Relaxed structures from a DFT study of Mn on Ga's site next to a vacancy of Ga in GaN (P63mc)

They can include metastable forms and reference structures, such as a clean host or a free molecule. Learned potentials proposed many of the starting structures, and made any amorphous part.

A periodic cell (Ga148MnN150, charge +1, net moment 2 μB), relaxed in DD-r2SCAN (18.4% exact exchange):
299
Lattice="15.8551 0 0 -7.9275 13.7309 0 0 0 15.4707" pbc="T T T"
Mn 0.004 1.813 0.014
Ga 3.18 1.851 0.002
Ga 12.675 1.862 0.01
Ga 7.931 4.574 -0.002
Ga 11.102 4.577 0.012
Ga -3.163 7.314 0.011
Ga -0.008 7.323 0.005
Ga 3.164 7.319 -0.001
Ga 6.341 7.318 -0.001
Ga 9.518 7.316 0.001
Ga 7.928 10.048 0
Ga -4.755 10.06 -0.001
Ga -1.586 10.068 -0.001
Ga 1.582 10.07 0
Ga -6.354 12.778 0.011
Ga -3.171 12.81 0.001
Ga 0 12.814 -0.001
Ga 3.171 12.815 0.003
Ga 6.355 12.783 0.013
Ga -1.604 4.579 0.097
N 0.009 1.62 1.679
N 3.176 1.825 1.936
N 6.34 1.829 1.941
N 9.511 1.829 1.94
N 12.677 1.835 1.936
N 4.761 4.574 1.944
N 7.924 4.575 1.942
N 11.085 4.57 1.949
N 1.791 4.698 1.877
N -3.177 7.343 1.947
N -0.009 7.341 1.945
N 3.17 7.331 1.944
N 6.338 7.32 1.944
N 9.511 7.321 1.944
N -4.76 10.07 1.94
N -1.589 10.078 1.943
N 1.583 10.075 1.944
N 4.756 10.068 1.94
N 7.925 10.065 1.942
N -6.334 12.795 1.941
N -3.172 12.814 1.943
N -0.001 12.818 1.942
N 3.169 12.818 1.944
N 6.335 12.802 1.942
N -1.636 4.62 1.954
Ga 14.226 0.908 2.549
Ga 1.626 0.888 2.554
Ga 4.772 0.904 2.581
Ga 7.929 0.915 2.577
Ga 11.091 0.919 2.578
Ga 3.209 3.633 2.609
Ga 6.352 3.66 2.579
Ga 9.514 3.663 2.578
Ga 12.727 3.691 2.576
Ga -1.585 6.377 2.575
Ga 4.753 6.41 2.579
Ga 7.928 6.406 2.577
Ga 11.107 6.404 2.572
Ga 1.56 6.465 2.601
Ga 6.339 9.149 2.578
Ga 9.514 9.148 2.577
Ga -3.172 9.154 2.578
Ga -0.009 9.164 2.58
Ga 3.168 9.163 2.578
Ga -4.745 11.885 2.581
Ga -1.582 11.9 2.579
Ga 1.582 11.903 2.579
Ga 4.744 11.892 2.579
Ga 7.925 11.889 2.581
N 1.576 0.92 4.484
N 4.751 0.917 4.521
N 7.926 0.917 4.521
N 11.101 0.918 4.52
N 14.277 0.922 4.481
N 3.179 3.659 4.531
N 6.342 3.66 4.522
N 9.507 3.66 4.523
N 12.671 3.663 4.526
N -1.591 6.43 4.53
N 1.584 6.427 4.53
N 4.753 6.409 4.524
N 7.925 6.408 4.521
N 11.096 6.41 4.522
N -3.175 9.165 4.524
N -0.001 9.161 4.525
N 3.171 9.162 4.522
N 6.339 9.155 4.521
N 9.511 9.156 4.522
N -4.757 11.904 4.522
N -1.587 11.905 4.523
N 1.585 11.905 4.522
N 4.754 11.903 4.52
N 7.926 11.9 4.519
N 0.003 3.673 4.776
Ga 12.682 1.841 5.148
Ga -1.635 4.615 5.145
Ga -6.343 12.809 5.148
Ga 6.339 12.813 5.145
Ga -0.003 1.792 5.155
Ga 3.169 1.829 5.16
Ga 6.343 1.831 5.159
Ga 9.512 1.833 5.157
Ga 1.632 4.616 5.165
Ga 4.77 4.582 5.164
Ga 7.928 4.578 5.157
Ga 11.088 4.58 5.153
Ga -3.179 7.335 5.154
Ga -0.012 7.334 5.166
Ga 3.177 7.338 5.162
Ga 6.343 7.324 5.156
Ga 9.512 7.323 5.154
Ga -4.759 10.07 5.159
Ga -1.589 10.074 5.158
Ga 1.583 10.075 5.158
Ga 4.757 10.072 5.158
Ga 7.926 10.065 5.156
Ga -3.17 12.815 5.159
Ga -0.001 12.818 5.158
Ga 3.168 12.819 5.157
N 0 1.824 7.1
N 3.166 1.83 7.099
N 6.34 1.831 7.102
N 9.513 1.831 7.101
N 12.687 1.83 7.094
N -1.594 4.585 7.103
N 1.594 4.585 7.109
N 4.756 4.577 7.105
N 7.926 4.578 7.102
N 11.095 4.578 7.101
N -3.175 7.328 7.102
N -0.001 7.327 7.109
N 3.171 7.327 7.104
N 6.341 7.324 7.1
N 9.51 7.324 7.1
N -4.76 10.072 7.102
N -1.588 10.072 7.103
N 1.585 10.072 7.102
N 4.757 10.072 7.101
N 7.926 10.071 7.1
N -6.343 12.819 7.091
N -3.173 12.817 7.102
N -0.001 12.817 7.102
N 3.171 12.818 7.101
N 6.341 12.82 7.09
Ga 1.587 0.912 7.736
Ga 4.757 0.915 7.735
Ga 7.928 0.916 7.735
Ga 11.098 0.917 7.732
Ga 14.263 0.913 7.733
Ga -0.004 3.669 7.721
Ga 3.174 3.661 7.741
Ga 6.344 3.662 7.737
Ga 9.512 3.663 7.735
Ga 12.679 3.663 7.732
Ga -1.591 6.415 7.737
Ga 1.585 6.418 7.742
Ga 4.757 6.411 7.737
Ga 7.927 6.409 7.734
Ga 11.096 6.41 7.733
Ga -3.173 9.156 7.736
Ga -0.002 9.16 7.737
Ga 3.17 9.159 7.737
Ga 6.341 9.154 7.734
Ga 9.512 9.153 7.734
Ga -4.757 11.9 7.733
Ga -1.585 11.901 7.735
Ga 1.584 11.902 7.735
Ga 4.755 11.902 7.731
Ga 7.926 11.901 7.728
N 1.586 0.912 9.68
N 4.755 0.916 9.681
N 7.927 0.916 9.68
N 11.1 0.917 9.68
N 14.267 0.913 9.679
N 0 3.663 9.67
N 3.169 3.659 9.687
N 6.342 3.661 9.681
N 9.513 3.661 9.68
N 12.685 3.659 9.681
N -1.587 6.407 9.682
N 1.585 6.407 9.687
N 4.755 6.408 9.681
N 7.927 6.407 9.679
N 11.098 6.407 9.679
N -3.172 9.154 9.681
N -0.001 9.156 9.68
N 3.17 9.155 9.681
N 6.341 9.153 9.679
N 9.512 9.153 9.679
N -4.759 11.9 9.68
N -1.586 11.901 9.68
N 1.586 11.901 9.679
N 4.758 11.901 9.679
N 7.927 11.9 9.677
Ga -0.001 1.833 10.285
Ga 3.172 1.828 10.31
Ga 6.343 1.831 10.312
Ga 9.513 1.832 10.312
Ga 12.682 1.832 10.311
Ga -1.587 4.578 10.308
Ga 1.582 4.577 10.311
Ga 4.76 4.579 10.311
Ga 7.929 4.577 10.313
Ga 11.097 4.578 10.312
Ga -3.173 7.323 10.314
Ga -0.004 7.327 10.312
Ga 3.172 7.325 10.313
Ga 6.343 7.322 10.312
Ga 9.513 7.321 10.312
Ga -4.757 10.066 10.311
Ga -1.587 10.07 10.313
Ga 1.584 10.07 10.313
Ga 4.756 10.068 10.311
Ga 7.927 10.065 10.309
Ga -6.343 12.81 10.308
Ga -3.171 12.813 10.31
Ga 0 12.815 10.312
Ga 3.17 12.816 10.31
Ga 6.341 12.812 10.308
N 0 1.829 12.237
N 3.163 1.824 12.267
N 6.339 1.828 12.259
N 9.517 1.829 12.259
N 12.694 1.827 12.267
N -1.578 4.569 12.263
N 1.577 4.569 12.269
N 4.756 4.575 12.257
N 7.928 4.574 12.258
N 11.102 4.574 12.256
N -3.169 7.318 12.259
N -0.003 7.323 12.255
N 3.17 7.321 12.259
N 6.341 7.32 12.258
N 9.514 7.319 12.258
N -4.757 10.068 12.258
N -1.587 10.069 12.257
N 1.585 10.069 12.258
N 4.757 10.069 12.259
N 7.927 10.065 12.256
N -6.345 12.815 12.264
N -3.173 12.814 12.257
N 0 12.815 12.257
N 3.172 12.815 12.257
N 6.345 12.816 12.264
Ga 1.573 0.914 12.851
Ga 4.758 0.909 12.886
Ga 7.929 0.914 12.888
Ga 11.099 0.913 12.887
Ga 14.281 0.915 12.853
Ga -0.007 3.648 12.871
Ga 3.175 3.662 12.88
Ga 6.344 3.661 12.889
Ga 9.516 3.662 12.891
Ga 12.685 3.666 12.896
Ga -1.584 6.405 12.897
Ga 1.58 6.413 12.882
Ga 4.756 6.407 12.891
Ga 7.929 6.405 12.891
Ga 11.101 6.405 12.894
Ga -3.169 9.149 12.891
Ga 6.341 9.149 12.889
Ga 9.514 9.147 12.889
Ga -0.002 9.154 12.891
Ga 3.168 9.154 12.889
Ga -4.753 11.894 12.886
Ga -1.584 11.897 12.889
Ga 1.585 11.899 12.889
Ga 4.753 11.898 12.887
Ga 7.927 11.887 12.887
N 4.735 0.913 14.835
N 7.928 0.915 14.834
N 11.122 0.915 14.834
N 3.169 3.657 14.825
N 6.339 3.658 14.835
N 9.517 3.659 14.835
N 12.694 3.661 14.831
N -1.573 6.389 14.833
N 1.572 6.394 14.827
N 4.75 6.404 14.837
N 7.927 6.405 14.836
N 11.104 6.404 14.837
N 6.339 9.15 14.834
N 9.515 9.149 14.834
N -3.169 9.15 14.834
N 0 9.153 14.835
N 3.168 9.152 14.835
N -4.764 11.908 14.834
N -1.588 11.902 14.834
N 1.589 11.902 14.835
N 4.765 11.911 14.835
N 7.927 11.887 14.834
N 1.502 0.938 14.852
N 14.36 0.942 14.853
N 0 3.563 14.878
Ga 1.585 4.569 15.444
Ga 6.342 1.83 15.468
Ga 9.517 1.833 15.469
Ga 4.761 4.578 15.469
Ga 4.755 10.065 15.468

A periodic cell (Ga148MnN150, net moment 5 μB), relaxed in DD-r2SCAN (18.4% exact exchange):
299
Lattice="15.8551 0 0 -7.9275 13.7309 0 0 0 15.4707" pbc="T T T"
Mn -0.001 1.833 0.026
Ga 6.348 1.83 -0.001
Ga 9.506 1.83 -0.001
Ga 4.76 4.577 -0.001
Ga 11.093 4.577 -0.001
Ga -3.169 7.32 -0.001
Ga 3.168 7.32 -0.001
Ga 6.341 7.324 0
Ga 9.512 7.324 0
Ga -4.755 10.065 -0.001
Ga -1.586 10.067 -0.001
Ga 1.584 10.067 -0.001
Ga 4.754 10.065 -0.001
Ga 7.927 10.071 -0.001
Ga -6.338 12.812 0.004
Ga 6.336 12.812 0.004
N -0.001 1.553 1.723
N 3.188 1.828 1.937
N 6.345 1.83 1.944
N 9.508 1.83 1.944
N 12.666 1.828 1.937
N 4.766 4.575 1.944
N 7.927 4.578 1.943
N 11.088 4.575 1.944
N -1.795 4.697 1.866
N 1.793 4.697 1.866
N -3.173 7.329 1.945
N -0.001 7.332 1.943
N 3.172 7.329 1.945
N 6.341 7.322 1.944
N 9.513 7.322 1.944
N -4.755 10.062 1.943
N -1.587 10.069 1.944
N 1.585 10.069 1.944
N 4.754 10.062 1.943
N 7.927 10.066 1.943
N -6.327 12.791 1.944
N -3.168 12.811 1.943
N -0.001 12.815 1.943
N 3.166 12.811 1.943
N 6.325 12.791 1.944
Ga 1.626 0.899 2.56
Ga 4.769 0.906 2.581
Ga 7.927 0.913 2.58
Ga 11.084 0.906 2.581
Ga 14.228 0.899 2.56
Ga 3.204 3.631 2.612
Ga 12.65 3.631 2.612
Ga 6.349 3.66 2.582
Ga 9.505 3.66 2.582
Ga 4.755 6.407 2.581
Ga 7.927 6.408 2.579
Ga 11.098 6.407 2.581
Ga -1.575 6.451 2.615
Ga 1.573 6.451 2.615
Ga -3.173 9.157 2.582
Ga -0.001 9.165 2.583
Ga 3.171 9.157 2.582
Ga 6.342 9.152 2.578
Ga 9.512 9.152 2.578
Ga -4.748 11.888 2.581
Ga -1.584 11.899 2.579
Ga 1.582 11.899 2.579
Ga 4.746 11.888 2.581
Ga 7.927 11.898 2.575
N 1.58 0.918 4.492
N 4.755 0.915 4.523
N 7.927 0.915 4.524
N 11.098 0.915 4.523
N 14.273 0.918 4.492
N 3.177 3.661 4.532
N 6.342 3.662 4.525
N 9.511 3.662 4.525
N 12.676 3.661 4.532
N -1.588 6.421 4.536
N 1.587 6.421 4.536
N 4.756 6.409 4.524
N 7.927 6.408 4.523
N 11.097 6.409 4.524
N -3.173 9.156 4.525
N -0.001 9.156 4.526
N 3.172 9.156 4.525
N 6.342 9.155 4.523
N 9.512 9.155 4.523
N -4.756 11.9 4.524
N -1.586 11.9 4.523
N 1.584 11.9 4.523
N 4.755 11.9 4.524
N 7.927 11.9 4.518
N -0.001 3.676 4.571
Ga -0.001 1.885 5.108
Ga -1.549 4.56 5.128
Ga 1.548 4.56 5.128
Ga -6.347 12.823 5.146
Ga 6.345 12.823 5.146
Ga 3.162 1.831 5.155
Ga 6.34 1.831 5.158
Ga 9.513 1.831 5.158
Ga 12.691 1.831 5.155
Ga 4.755 4.579 5.163
Ga 7.927 4.578 5.159
Ga 11.098 4.579 5.163
Ga -3.174 7.324 5.164
Ga -0.001 7.325 5.172
Ga 3.173 7.324 5.164
Ga 6.342 7.324 5.157
Ga 9.512 7.324 5.157
Ga -4.759 10.071 5.159
Ga -1.587 10.07 5.159
Ga 1.586 10.07 5.159
Ga 4.757 10.071 5.159
Ga 7.927 10.071 5.156
Ga -3.172 12.815 5.158
Ga -0.001 12.815 5.158
Ga 3.171 12.815 5.158
N -0.001 1.82 7.09
N 3.169 1.829 7.098
N 6.341 1.831 7.102
N 9.512 1.831 7.102
N 12.685 1.829 7.098
N -1.598 4.585 7.105
N 1.597 4.585 7.105
N 4.76 4.578 7.105
N 7.927 4.578 7.102
N 11.094 4.578 7.105
N -3.175 7.327 7.107
N -0.001 7.326 7.112
N 3.174 7.327 7.107
N 6.342 7.325 7.102
N 9.511 7.325 7.102
N -4.758 10.071 7.103
N -1.587 10.071 7.103
N 1.585 10.071 7.103
N 4.757 10.071 7.103
N 7.927 10.071 7.1
N -6.342 12.817 7.093
N -3.171 12.815 7.102
N -0.001 12.815 7.102
N 3.17 12.815 7.102
N 6.341 12.817 7.093
Ga 1.577 0.918 7.727
Ga 4.753 0.916 7.732
Ga 7.927 0.915 7.734
Ga 11.1 0.916 7.732
Ga 14.277 0.918 7.727
Ga -0.001 3.662 7.698
Ga 3.167 3.665 7.729
Ga 6.342 3.662 7.735
Ga 9.512 3.662 7.735
Ga 12.687 3.665 7.729
Ga -1.589 6.404 7.734
Ga 1.588 6.404 7.734
Ga 4.757 6.409 7.735
Ga 7.927 6.409 7.735
Ga 11.097 6.409 7.735
Ga -3.173 9.156 7.736
Ga -0.001 9.155 7.737
Ga 3.171 9.156 7.736
Ga 6.342 9.155 7.735
Ga 9.511 9.155 7.735
Ga -4.76 11.903 7.732
Ga -1.587 11.901 7.735
Ga 1.585 11.901 7.735
Ga 4.758 11.903 7.732
Ga 7.927 11.904 7.728
N 1.586 0.914 9.677
N 4.757 0.914 9.677
N 7.927 0.915 9.679
N 11.097 0.914 9.677
N 14.268 0.914 9.677
N -0.001 3.659 9.668
N 3.173 3.66 9.68
N 6.343 3.661 9.679
N 9.511 3.661 9.679
N 12.681 3.66 9.68
N -1.588 6.409 9.683
N 1.586 6.409 9.683
N 4.758 6.409 9.68
N 7.927 6.408 9.68
N 11.096 6.409 9.68
N -3.172 9.155 9.681
N -0.001 9.157 9.681
N 3.171 9.155 9.681
N 6.342 9.155 9.68
N 9.512 9.155 9.68
N -4.758 11.901 9.678
N -1.586 11.9 9.68
N 1.585 11.9 9.68
N 4.757 11.901 9.678
N 7.927 11.902 9.677
Ga -0.001 1.83 10.301
Ga 3.171 1.829 10.307
Ga 6.342 1.831 10.31
Ga 9.512 1.831 10.31
Ga 12.683 1.829 10.307
Ga -1.584 4.574 10.3
Ga 1.582 4.574 10.3
Ga 4.757 4.577 10.308
Ga 7.927 4.578 10.312
Ga 11.096 4.577 10.308
Ga -3.173 7.324 10.31
Ga -0.001 7.324 10.307
Ga 3.172 7.324 10.31
Ga 6.342 7.324 10.313
Ga 9.512 7.324 10.313
Ga -4.758 10.07 10.312
Ga -1.587 10.07 10.313
Ga 1.585 10.07 10.313
Ga 4.756 10.07 10.312
Ga 7.927 10.071 10.312
Ga -6.343 12.816 10.311
Ga -3.172 12.815 10.311
Ga -0.001 12.815 10.312
Ga 3.171 12.815 10.311
Ga 6.342 12.816 10.311
N -0.001 1.823 12.258
N 3.173 1.827 12.254
N 6.343 1.831 12.255
N 9.511 1.831 12.255
N 12.68 1.827 12.254
N -1.585 4.572 12.258
N 1.583 4.572 12.258
N 4.759 4.579 12.254
N 7.927 4.578 12.258
N 11.094 4.579 12.254
N -3.174 7.322 12.256
N -0.001 7.324 12.252
N 3.172 7.322 12.256
N 6.342 7.324 12.259
N 9.512 7.324 12.259
N -4.757 10.069 12.258
N -1.586 10.068 12.258
N 1.585 10.068 12.258
N 4.756 10.069 12.258
N 7.927 10.071 12.258
N -6.342 12.815 12.26
N -3.171 12.814 12.256
N -0.001 12.815 12.257
N 3.169 12.814 12.256
N 6.341 12.815 12.26
Ga 1.592 0.913 12.891
Ga 4.76 0.913 12.889
Ga 7.927 0.914 12.889
Ga 11.093 0.913 12.889
Ga 14.262 0.913 12.891
Ga -0.001 3.651 12.865
Ga 3.179 3.658 12.877
Ga 6.343 3.661 12.889
Ga 9.511 3.661 12.889
Ga 12.675 3.658 12.877
Ga -1.586 6.411 12.878
Ga 1.584 6.411 12.878
Ga 4.757 6.408 12.891
Ga 7.927 6.408 12.891
Ga 11.097 6.408 12.891
Ga -3.172 9.153 12.89
Ga -0.001 9.154 12.89
Ga 3.17 9.153 12.89
Ga 6.342 9.155 12.891
Ga 9.512 9.155 12.891
Ga -4.756 11.899 12.891
Ga -1.586 11.899 12.89
Ga 1.584 11.899 12.89
Ga 4.754 11.899 12.891
Ga 7.927 11.901 12.894
N 1.62 0.916 14.843
N 4.771 0.912 14.833
N 7.927 0.912 14.834
N 11.082 0.912 14.833
N 14.234 0.916 14.844
N 3.181 3.658 14.82
N 6.343 3.661 14.835
N 9.51 3.661 14.835
N 12.673 3.658 14.82
N -1.582 6.405 14.822
N 1.581 6.405 14.822
N 4.755 6.407 14.837
N 7.927 6.409 14.837
N 11.099 6.407 14.837
N -3.169 9.149 14.835
N -0.001 9.15 14.836
N 3.168 9.149 14.835
N 6.341 9.154 14.836
N 9.512 9.154 14.836
N -4.753 11.895 14.835
N -1.584 11.896 14.835
N 1.583 11.896 14.835
N 4.751 11.895 14.835
N 7.927 11.905 14.838
N -0.001 3.641 14.852
Ga -1.595 4.57 15.427
Ga 1.593 4.57 15.427
Ga 3.194 1.833 15.463
Ga 12.66 1.833 15.463
Ga 7.927 4.578 15.469
Ga -0.001 7.32 15.467
Ga -3.169 12.812 15.468
Ga -0.001 12.813 15.469
Ga 3.167 12.812 15.468

A periodic cell (Ga148MnN150, charge -1, net moment 2 μB), relaxed in DD-r2SCAN (18.4% exact exchange):
299
Lattice="15.8551 0 0 -7.9275 13.7309 0 0 0 15.4707" pbc="T T T"
Mn 0.015 1.822 0.033
Ga 6.323 1.826 0.013
Ga 9.505 1.829 0.001
Ga 12.683 1.825 0.005
Ga -1.581 4.581 0.005
Ga 4.752 4.573 0.011
Ga 7.924 4.575 0.003
Ga 11.1 4.576 0.001
Ga -3.174 7.331 0.001
Ga 0 7.327 0
Ga 3.176 7.327 0
Ga 6.342 7.323 0.002
Ga 9.513 7.327 0.003
Ga -4.762 10.087 0.013
Ga -1.592 10.075 0.001
Ga 1.582 10.071 -0.001
Ga 4.755 10.063 0
Ga 7.928 10.075 0.011
Ga -3.185 12.823 0.007
Ga -0.008 12.817 0.001
Ga 3.167 12.813 0
Ga 3.162 1.838 0.081
Ga -6.353 12.819 0.081
N -0.254 1.977 1.729
N 6.365 1.825 1.95
N 9.512 1.83 1.944
N 12.655 1.826 1.947
N 3.271 1.905 1.932
N -1.596 4.604 1.947
N 1.6 4.601 1.939
N 4.771 4.611 1.949
N 7.93 4.577 1.946
N 11.099 4.576 1.945
N -3.171 7.324 1.944
N 0.002 7.33 1.945
N 3.173 7.332 1.945
N 6.343 7.322 1.944
N 9.514 7.32 1.946
N 7.905 10.039 1.949
N -4.74 10.051 1.95
N -1.582 10.07 1.946
N 1.584 10.07 1.944
N 4.75 10.062 1.945
N -6.357 12.691 1.932
N -3.166 12.813 1.945
N 0.001 12.812 1.946
N 3.165 12.81 1.945
N 6.328 12.791 1.939
Ga 14.243 0.875 2.541
Ga 0.021 3.705 2.541
Ga 4.711 0.929 2.56
Ga 7.925 0.914 2.576
Ga 11.084 0.909 2.577
Ga 3.181 3.634 2.564
Ga 6.332 3.655 2.568
Ga 9.511 3.66 2.575
Ga 12.688 3.659 2.57
Ga -1.588 6.423 2.577
Ga 1.592 6.418 2.576
Ga 4.761 6.414 2.578
Ga 7.927 6.408 2.574
Ga 11.099 6.41 2.575
Ga 6.338 9.147 2.578
Ga -3.171 9.157 2.576
Ga -0.002 9.159 2.577
Ga 3.168 9.156 2.579
Ga 9.514 9.166 2.568
Ga -4.791 11.932 2.56
Ga -1.597 11.907 2.575
Ga 1.58 11.899 2.577
Ga 4.751 11.889 2.576
Ga 7.956 11.905 2.564
N 4.774 0.91 4.524
N 7.936 0.912 4.526
N 11.097 0.911 4.524
N 14.27 0.914 4.487
N 0.002 3.661 4.487
N 3.179 3.68 4.525
N 6.345 3.662 4.522
N 9.516 3.66 4.523
N 12.686 3.66 4.518
N -1.583 6.411 4.524
N 1.585 6.41 4.524
N 4.757 6.416 4.527
N 7.928 6.407 4.523
N 11.101 6.406 4.523
N -3.164 9.147 4.526
N 6.335 9.149 4.527
N 0.001 9.155 4.524
N 3.168 9.155 4.526
N 9.514 9.151 4.522
N -4.743 11.887 4.524
N -1.582 11.898 4.525
N 1.585 11.898 4.524
N 4.754 11.899 4.524
N 7.915 11.884 4.525
N 1.589 0.913 4.774
Ga 6.349 1.829 5.148
Ga 12.682 1.828 5.141
Ga -0.038 1.852 5.14
Ga 3.221 1.856 5.129
Ga -1.585 4.58 5.141
Ga 1.592 4.575 5.145
Ga -4.752 10.064 5.148
Ga -6.34 12.759 5.129
Ga -3.172 12.816 5.149
Ga 6.347 12.81 5.145
Ga 9.514 1.83 5.156
Ga 4.763 4.584 5.15
Ga 7.928 4.576 5.151
Ga 11.1 4.576 5.152
Ga -3.17 7.322 5.156
Ga 0.002 7.326 5.156
Ga 3.172 7.324 5.157
Ga 6.343 7.322 5.157
Ga 9.514 7.323 5.151
Ga -1.585 10.071 5.155
Ga 1.584 10.07 5.157
Ga 4.756 10.068 5.157
Ga 7.924 10.06 5.15
Ga -0.001 12.814 5.155
Ga 3.17 12.812 5.156
N -0.01 1.836 7.093
N 3.179 1.836 7.095
N 6.346 1.831 7.099
N 9.515 1.831 7.103
N 12.686 1.829 7.09
N -1.583 4.576 7.09
N 1.582 4.577 7.094
N 4.76 4.58 7.101
N 7.93 4.577 7.1
N 11.101 4.575 7.1
N -3.17 7.321 7.103
N 0 7.324 7.102
N 3.171 7.323 7.103
N 6.344 7.322 7.104
N 9.514 7.321 7.1
N -4.755 10.065 7.099
N -1.585 10.068 7.102
N 1.585 10.069 7.103
N 4.756 10.069 7.103
N 7.926 10.065 7.101
N -6.343 12.806 7.095
N -3.17 12.814 7.101
N 0.001 12.815 7.102
N 3.17 12.815 7.102
N 6.341 12.818 7.094
Ga 1.588 0.913 7.712
Ga 4.759 0.915 7.729
Ga 7.928 0.916 7.734
Ga 11.1 0.915 7.732
Ga 14.268 0.913 7.733
Ga 0 3.664 7.733
Ga 3.173 3.663 7.728
Ga 6.343 3.661 7.732
Ga 9.514 3.662 7.734
Ga 12.687 3.659 7.728
Ga -1.585 6.406 7.732
Ga 1.585 6.407 7.732
Ga 4.758 6.407 7.734
Ga 7.929 6.406 7.734
Ga 11.099 6.407 7.734
Ga -3.171 9.153 7.734
Ga -0.001 9.154 7.735
Ga 3.17 9.154 7.735
Ga 6.343 9.152 7.734
Ga 9.514 9.153 7.732
Ga -4.755 11.898 7.729
Ga -1.587 11.901 7.733
Ga 1.584 11.9 7.735
Ga 4.757 11.9 7.732
Ga 7.927 11.898 7.728
N 1.582 0.917 9.665
N 4.755 0.917 9.675
N 7.927 0.916 9.679
N 11.1 0.916 9.678
N 14.269 0.915 9.677
N -0.001 3.662 9.677
N 3.17 3.663 9.675
N 6.343 3.662 9.677
N 9.514 3.662 9.679
N 12.686 3.66 9.676
N -1.586 6.406 9.678
N 1.585 6.408 9.677
N 4.757 6.408 9.679
N 7.928 6.407 9.68
N 11.099 6.407 9.679
N -3.172 9.154 9.679
N -0.001 9.154 9.68
N 3.17 9.154 9.679
N 6.341 9.153 9.679
N 9.513 9.153 9.677
N -4.759 11.9 9.675
N -1.586 11.9 9.678
N 1.584 11.901 9.68
N 4.756 11.9 9.677
N 7.926 11.9 9.675
Ga 0.001 1.83 10.312
Ga 3.167 1.83 10.309
Ga 6.339 1.831 10.314
Ga 9.512 1.83 10.314
Ga 12.685 1.83 10.316
Ga -1.585 4.576 10.316
Ga 1.587 4.577 10.313
Ga 4.756 4.576 10.312
Ga 7.927 4.576 10.315
Ga 11.1 4.576 10.314
Ga -3.171 7.324 10.314
Ga 0 7.323 10.313
Ga 3.171 7.323 10.313
Ga 6.342 7.323 10.314
Ga 9.513 7.324 10.315
Ga -4.758 10.071 10.314
Ga -1.588 10.071 10.314
Ga 1.584 10.07 10.314
Ga 4.757 10.069 10.313
Ga 7.928 10.069 10.312
Ga -6.344 12.819 10.309
Ga -3.174 12.817 10.312
Ga -0.003 12.816 10.314
Ga 3.171 12.815 10.313
Ga 6.342 12.814 10.313
N -0.005 1.833 12.259
N 3.162 1.831 12.252
N 6.337 1.832 12.255
N 9.511 1.83 12.257
N 12.684 1.83 12.261
N -1.585 4.577 12.261
N 1.585 4.58 12.254
N 4.757 4.577 12.253
N 7.927 4.576 12.259
N 11.1 4.576 12.258
N -3.172 7.325 12.257
N -0.001 7.325 12.256
N 3.171 7.324 12.255
N 6.342 7.323 12.257
N 9.513 7.324 12.259
N -4.76 10.073 12.255
N -1.588 10.071 12.257
N 1.584 10.07 12.258
N 4.756 10.068 12.255
N 7.928 10.069 12.253
N -6.346 12.823 12.252
N -3.175 12.818 12.251
N -0.003 12.816 12.257
N 3.169 12.815 12.256
N 6.339 12.814 12.254
Ga 1.582 0.917 12.9
Ga 4.748 0.916 12.9
Ga 7.92 0.917 12.895
Ga 11.096 0.914 12.895
Ga 14.269 0.909 12.898
Ga 0.005 3.665 12.898
Ga 3.171 3.659 12.898
Ga 6.338 3.66 12.898
Ga 9.512 3.661 12.894
Ga 12.685 3.661 12.897
Ga -1.586 6.41 12.895
Ga 1.586 6.41 12.893
Ga 4.756 6.406 12.894
Ga 7.927 6.408 12.895
Ga 11.098 6.409 12.894
Ga -3.176 9.159 12.895
Ga -0.004 9.156 12.893
Ga 3.17 9.154 12.892
Ga 6.344 9.155 12.894
Ga 9.513 9.157 12.898
Ga -4.762 11.907 12.9
Ga -1.593 11.904 12.895
Ga 1.581 11.902 12.893
Ga 4.755 11.898 12.893
Ga 7.929 11.9 12.898
N 4.745 0.915 14.828
N 7.92 0.916 14.835
N 11.091 0.914 14.836
N 14.252 0.883 14.844
N 0.019 3.693 14.844
N 3.172 3.67 14.825
N 6.341 3.661 14.838
N 9.514 3.661 14.837
N 12.689 3.659 14.84
N -1.588 6.414 14.836
N 1.589 6.425 14.833
N 4.757 6.41 14.834
N 7.929 6.407 14.837
N 11.099 6.407 14.837
N -3.176 9.159 14.835
N -0.004 9.158 14.836
N 3.167 9.156 14.834
N 6.341 9.152 14.834
N 9.513 9.155 14.838
N -4.762 11.91 14.828
N -1.59 11.903 14.836
N 1.58 11.901 14.836
N 4.743 11.888 14.833
N 7.921 11.894 14.825
N 1.564 0.927 14.851
Ga 1.607 4.591 15.468
Ga 6.341 12.789 15.468
